Calculated properties

Task: estimate the RPBE//rev-vdW-DF2 result for BH2N(C(CH3)(NCH3))(CH3) adsorbed on Rh(111) (remark: the same calculation in rev-vdW-DF2 missed its lab check on binding energies).
Answer: harmonic free energy of adsorption at 10 Pa (200 °C) 0.52 eV, harmonic free energy of adsorption at 10 Pa (300 °C) 0.84 eV and harmonic free energy of adsorption at 10 Pa (400 °C) 1.15 eV

Task: estimate the rev-vdW-DF2 result for SiCl<sub>3</sub>F adsorbate on the silicon-terminated (112) face of tetragonal-phase WSi<sub>2</sub> (remark: this method missed its lab check on binding energies).
Answer: harmonic free energy of adsorption at 10 Pa (200 °C) 0.81 eV, harmonic free energy of adsorption at 10 Pa (300 °C) 1.05 eV and harmonic free energy of adsorption at 10 Pa (400 °C) 1.28 eV